Simulation summary

Compound & Functional & Remark & Common logarithm of an upper bound on the second-order rate coefficient in cm³ molecule⁻¹ s⁻¹ at 100 °C in the infinite-pressure limit & Common logarithm of an upper bound on the second-order rate coefficient in cm³ molecule⁻¹ s⁻¹ at 200 °C in the infinite-pressure limit & Common logarithm of an upper bound on the second-order rate coefficient in cm³ molecule⁻¹ s⁻¹ at 300 °C in the infinite-pressure limit & Common logarithm of an upper bound on the second-order rate coefficient in cm³ molecule⁻¹ s⁻¹ at 400 °C in the infinite-pressure limit \\
\hline
exchange reaction Ta(CH3)2F3(g) + Al(CH3)3(g) → Ta(CH3)3F2(g) + Al(CH3)2F(g) & collision-limit rate theory on CCSD(T)//ωB97X-D3(BJ) & not checked against measurements; no saddle was found, and the real rate may be far lower & -9.5 & -9.5 & -9.4 & -9.4 \\
gas-phase ligand exchange Ti(N(CH3)2)2Cl2 + BH3 → TiH(N(CH3)2)2Cl + BH2Cl & collision-limit rate theory on CCSD(T)//ωB97X-D3(BJ) & not checked against measurements; no saddle was found, and the real rate may be far lower & -22.4 & -19.4 & -17.4 & -16.1 \\